Calculated properties

Crystal  Symmetry  System  Method  Remark  Result
H2S on an initially clean (10-10) surface of GaN  -  coverage 1.01 per nm², reacted: split into SH (on Ga) and H (on N), 1 S-H bond opened  ωB97M-V//r2SCAN+rVV10  not checked against measurements  reactive adsorption energy from the gas (negative if exothermic) -2.80 eV
gas-phase dissociative electron attachment e⁻ + AlCl2(OPh) → AlCl2 + OPh⁻  -  -  B2GP-PLYP-D3(BJ)//ωB97X-D3(BJ)  not checked against measurements  thermochemical threshold energy at 0 K 1.89 eV
the gas-phase reaction TiCp(NMe2)3 + NH3 → Ti(NH2)(NMe2)3 + CpH  -  -  PBE0-D3(BJ)  not checked against measurements; the barrier from the reactants' complex may be much higher  activation enthalpy at 298 K (one step, from separated reactants) 100.0 kJ/mol; activation entropy at 298 K and 1 bar (one step, from separated reactants) -134 J/(mol K)
two-atom system of uncharged O and Nb in free space  -  lowest-energy state found, zero impact parameter, as a function of c.m. collision energy  scalar-relativistic CCSD(T)  not checked against measurements  distance of closest approach (at 1 eV) 1.271 Å; distance of closest approach (at 3 eV) 1.239 Å; distance of closest approach (at 10 eV) 1.156 Å; distance of closest approach (at 30 eV) 1.020 Å; distance of closest approach (at 100 eV) 0.829 Å; distance of closest approach (at 300 eV) 0.644 Å
(0001)-oriented wurtzite AlN between short-circuited silicon-terminated CoSi2(111) electrodes  -  8 cation layers thick, fluorite-structure CoSi2 strained to match the film, single domain with abrupt interfaces  LDA on r2SCAN+rVV10 geometries  the same calculation in r2SCAN+rVV10 missed its lab check; an electrode reconstructed; includes any change in the interface's bonding  change in the electron barrier on polarization switching (pointing away from the electrode minus toward it) -0.43 eV
reaction HN(CH3)2(a) → N(CH3)2(a) + H(a) on δ-Ni2Si(100), Ni termination, b < a < c axis convention  -  -  harmonic transition-state theory on RPBE//rev-vdW-DF2  -  log10 of the forward rate constant in s⁻¹ (200 °C) -4.5; log10 of the forward rate constant in s⁻¹ (300 °C) -1.6; log10 of the forward rate constant in s⁻¹ (400 °C) 0.5; log10 of the backward rate constant in s⁻¹ (300 °C, per site at unit coverages) 3.2; log10 of the reaction probability per collision from the gas (300 °C) -12.4
Langmuir–Hinshelwood reaction between Mo(NH)Cl* and H* giving Mo(NH)* and HCl* on Mo/N-terminated beta-Mo2N(001)  -  -  rev-vdW-DF2  this method missed its lab check; the program warned about an electronic state; probably too high; only an estimate, as no saddle converged  activation barrier from the separately adsorbed reactants 3.05 eV
gaseous TeCl(SMe)  -  -  PBE0-D3(BJ)  -  Te-Cl distance (centre to ligand) 2.358 Å; Te-S distance (centre to ligand) 2.326 Å; intrinsic atomic orbital charge on the central Te 0.43 e; Bader charge on the central Te 0.70 e
N on O's site in amorphous In-Ga-Zn oxide (In:Ga:Zn = 2:1:1)  -  at an O site originally bonded to Ga at 1.83 Å, Ga at 1.88 Å, In at 2.12 Å, Fermi level at the conduction band minimum, against ½N2 and ½O2  HSE06 hybrid DFT  a learned potential made the glass; not checked against measurements, and a related check on crystals missed; one site in one model  formation energy (charge +1) 5.25 eV; formation energy (charge -1) 3.94 eV
bare (111) face of platinum  -  reaction [C2H5O]* + Ru(tmm)(CO)3 → [C2H5O]Ru(tmm)(CO)2* + CO (Ru(tmm)(CO)3 = tricarbonyl(trimethylenemethane)ruthenium) at a full inhibitor layer of ethanol (bound by EtOH → C2H5O* + ½ H2; 4.2 per nm²), in-plane cell area 1.67 nm²  r2SCAN+rVV10  not checked against measurements; the reference layer relaxed to a lower form  reaction energy (from the separated reactants to the adsorbed products) 0.87 eV; reaction energy (from the separated reactants to the separated products) 1.10 eV
Hf2Pt3  I4/mmm, tetragonal  r2SCAN-relaxed structure  LAK + Boltzmann transport with a constant mean free path  not checked against measurements; the lattice has imaginary phonons at 295 K in one or more functionals  transverse orbital magnetoresistance Δρ/ρ (averaged over three axes, with field times mean free path at 100 T nm) 1.1 %; transverse orbital magnetoresistance Δρ/ρ (averaged over three axes, with field times mean free path at 1000 T nm) 35 %; longitudinal orbital magnetoresistance Δρ/ρ (averaged over three axes, with field times mean free path at 100 T nm) 0.27 %; longitudinal orbital magnetoresistance Δρ/ρ (averaged over three axes, with field times mean free path at 1000 T nm) 9.3 %
adsorbate-free W (110) facet  -  C atom (in C6H6N; bonded to N and 2 C, and to W of the surface) of the adsorbed product of the step aniline → NHPh* + H* (aniline dissociates at a bond to H), adsorbed at a surface density of 0.88 × 10¹⁴ per cm²  PBEsol ΔSCF on r2SCAN+rVV10 geometries  not checked against measurements; the product may have lower forms  core-level C 1s binding-energy shift (relative to C bonded to N and 2 C in gaseous aniline, after adding the adsorbate-free surface's work function) -1.00 eV